monoclinic HfO2, Lu-for-Hf substitution (LuHf), q = 0, S = 1/2, approximately C1 symmetry / PBEsol on HSE06 geometries (remark: a lower, rearranged state exists) / N↑ − N↓ summed over all Hf atoms: -0.04 electrons / N↑ − N↓ summed over all Lu atoms: 0.01 electrons / N↑ − N↓ summed over all O atoms: 1.03 electrons